Within r2SCAN on r2SCAN+rVV10 geometries, the reaction Ge-Se + H2O → Ge-OH + H-Se of one molecule with one Ge-Se bond in GeSe2 in non-crystalline form (attack on Ge bonded to 4 Se, cleaving one typical 2.36 Å bond to Se that bridges 2 Ge at 95°) (remark: not checked against measurements; a learned potential made the glass) is found to have an energy of the molecule beside the bond before it reacts (relative to the free gas and the empty glass) of -0.27 eV.

The reaction Hf-O + H2 → Hf-H + H-O of one molecule with one Hf-O bond in La2Hf2O7 in non-crystalline form (at one 2.15 Å bond picked for a low transition state and for a low product, with the attacked Hf bonded to 6 O, and the leaving O to 2 Hf and 2 La at angles of 90°, 123° and 126° to the bond) was studied in rev-vdW-DF2 on r2SCAN+rVV10 geometries (remark: not checked against measurements; a learned potential made the glass; other bonds change too; the search is unsure in glasses with a metal; the energy may include a settling of the glass), where its energy of the molecule beside the bond before it reacts (relative to the free gas and the empty glass) equals 0.51 eV.